DFT results

[GGA-PBEsol] BaMg4Sn2Si in P4/mmm, on the lattice of BaMg4Ge2Si: density of states within about 0.2 eV of the Fermi level = 0.254 states/eV per atom
[HSE] Ta in Im-3m, -1.2% uniaxial strain along [111]: density of states within about 0.2 eV of the Fermi level = 1.063 states/eV per atom, mean Fermi velocity = 7.108 10⁵ m/s, energy relative to the unstrained cell = 1.366 meV/atom, uniaxial stress, positive in tension = -2.304 GPa
[r2SCAN+rVV10] dicobalt silicide (Co2Si) in Fm-3m, +2% biaxial strain in the (001) plane: density of states within about 0.2 eV of the Fermi level = 1.239 states/eV per atom, mean Fermi velocity = 3.019 10⁵ m/s, spin polarisation near the Fermi level = -63.52 %, largest spin moment on one atom = 0.596 μB, energy relative to the unstrained cell = 7.304 meV/atom, mean in-plane stress, positive in tension = 4.994 GPa
[r²SCAN] YPt2Cu in I4/mmm: density of states within about 0.2 eV of the Fermi level = 0.300 states/eV per atom, mean Fermi velocity = 7.012 10⁵ m/s, Drude plasma energy (mean over directions) = 5.055 eV, Drude plasma energy (in the basal plane) = 5.074 eV, Drude plasma energy (along c) = 5.017 eV, resistivity times mean free path, ρλ (mean over directions) = 14.91 10⁻¹⁶ Ω m²